Calculated properties

Crystal; Space group; Theory; Energy of formation [eV per atom]
Pt2Y2Te5; R-3m, no. 166; r2SCAN+rVV10; -0.98
Al3Pt2V; P212121, no. 19; r2SCAN meta-GGA; -0.78